SnZnY [P63/mmc], (0001) plane strained biaxially by +1% by HSE06 (remark: doubtful) → E_strained − E_unstrained 2.041 meV/atom
tantalum phosphide [I41md], +2% axial strain in the [001] direction by r²SCAN → E_strained − E_unstrained 4.407 meV/atom, σ (uniaxial, tension positive) 4.535 GPa
KPF6 [R-3], +1.8% shear strain between [0001] and [11-20] by PET-OMat-S+D3(BJ) (machine-learned potential) → E_strained − E_unstrained 0.095 meV/atom, shear stress 0.137 GPa
AgH2OCl [Pmma], (001) biaxial strain, ε_∥ = +2%, ε_⊥ = 0 by PET-MAD-S 1.6 (machine-learned potential) → E_strained − E_unstrained 2.266 meV/atom, mean biaxial stress (tension positive) 1.228 GPa
GeSb2SeTe3 [Pm], (001) biaxial strain, ε_∥ = -3%, ε_⊥ = 0 by rev-vdW-DF2 → E_strained − E_unstrained 17.67 meV/atom, mean biaxial stress (tension positive) -3.305 GPa
Ni8PtFeMn2 [Cm], (100) plane strained biaxially by +1.6% by PET-OMat-S (machine-learned potential) → E_strained − E_unstrained 6.176 meV/atom, mean biaxial stress (tension positive) 5.153 GPa
PdTeI2 [P21/m], +2.25% shear strain between [100] and [010] by rev-vdW-DF2 → E_strained − E_unstrained 0.829 meV/atom, shear stress 0.386 GPa
Li2RbBrCl2 [Immm], +0.8% axial strain in the [010] direction by PBEsol → E_strained − E_unstrained 0.117 meV/atom, σ (uniaxial, tension positive) 0.196 GPa